## wurtzite GaN with Mg on 16.7% of the cation sites and Ge on 16.7% of the cation sites, stress-free, one quasi-random Ga32Mg8Ge8N48 cell
r²SCAN+rVV10 results
crystal volume per cation-sublattice site: 22.94 Å³
c/a lattice parameter ratio: 1.621
mean wurtzite u value: 0.3778

## Pca2₁ Hf0.5Zr0.5O2 with 9.38% Zn on cation sites, compensated by vacancies on 4.69% of O sites, relaxed lattice parameters and positions (zero stress), one Zr15Hf14Zn3O61 SQS, no configurational averaging
r²SCAN+rVV10 results
crystal volume per cation-sublattice site: 33.29 Å³
mean polar displacement of the anions from their fluorite sites: 0.242 Å

## non-polar orthorhombic (Pbcn) HfO2 with Sr on 3.12% of the cation sites and compensating vacancies on 1.56% of the O sites, clamped to the polar phase's (001) plane at -2% biaxial strain, in its own lowest orientation, one quasi-random Hf31SrO63 cell
r²SCAN+rVV10 results
crystal volume per cation-sublattice site: 35.94 Å³
(σxx + σyy)/2 with z along the plane normal, tensile positive: -3.0 GPa

## rock-salt GaN doped with 4.17 at.% Yb (cation basis), relaxed lattice parameters and positions (zero stress), one Ga46Yb2N48 SQS, no configurational averaging
r²SCAN+rVV10 results
crystal volume per cation-sublattice site: 19.06 Å³

## antipolar orthorhombic (Pbca) Hf0.5Zr0.5O2 with Ge on 6.25% of the cation sites, clamped to the polar phase's (111) plane at +1% biaxial strain, in its own lowest orientation, one quasi-random Hf15Zr15Ge2O64 cell
r²SCAN+rVV10 results
crystal volume per cation-sublattice site: 33.56 Å³
(σxx + σyy)/2 with z along the plane normal, tensile positive: 5.8 GPa

## Hf0.5Zr0.5O2:Al,Si (antipolar Pbca, Al = 12.5% of cations, Si = 6.25% of cations, compensating V_O = 3.12% of O sites), relaxed lattice parameters and positions (zero stress), one Hf13Zr13Al4Si2O62 SQS, no configurational averaging
r²SCAN+rVV10 results
crystal volume per cation-sublattice site: 32.26 Å³

## t-phase ZrO2 (P42/nmc) with 6.25% Y (cation-site basis) and 1.56% compensating O vacancies (O-site basis), in-plane lattice fixed to the polar phase's (001) plane at -2% biaxial strain, most stable orientation of this phase, one Zr30Y2O63 special quasirandom structure
r²SCAN+rVV10 results
crystal volume per cation-sublattice site: 33.07 Å³
(σxx + σyy)/2 with z along the plane normal, tensile positive: -6.4 GPa

## cation–anion co-doped tetragonal ZrO2 (P42/nmc) with Sc on 3.12% of cation sites and F on 1.56% of anion sites, relaxed lattice parameters and positions (zero stress), one Zr31ScO63F SQS, no configurational averaging
r²SCAN+rVV10 results
crystal volume per cation-sublattice site: 33.58 Å³

## Mg/Zr co-substituted wurtzite-type AlN with cation fractions x_Mg = 12.5% and x_Zr = 12.5% and the dopants segregated into completely filled [0001] columns, supercell of Al36Mg6Zr6N48, σij = 0 for all components
r²SCAN+rVV10 results
crystal volume per cation-sublattice site: 22.32 Å³
c/a lattice parameter ratio: 1.559
mean wurtzite u value: 0.3914

## tetragonal (P42/nmc) Hf0.5Zr0.5O2 co-doped with Gd on 12.5% and Ti on 6.25% of the cation sites, with compensating vacancies on 3.12% of the O sites, relaxed lattice parameters and positions (zero stress), one Hf13Zr13Gd4Ti2O62 SQS, no configurational averaging
r²SCAN+rVV10 results
remark: the tetragonal cell is distorted, and is tetragonal only on average
crystal volume per cation-sublattice site: 33.90 Å³

## wurtzite GaN with B on 8.33% of the cation sites, stress-free, one quasi-random Ga44B4N48 cell
r²SCAN+rVV10 results
crystal volume per cation-sublattice site: 21.54 Å³
c/a lattice parameter ratio: 1.630
mean wurtzite u value: 0.3770

## zinc blende AlN with Zn on 25% of the cation sites and Ti on 25% of the cation sites, stress-free, one quasi-random Al24Zn12Ti12N48 cell
r²SCAN+rVV10 results
crystal volume per cation-sublattice site: 22.34 Å³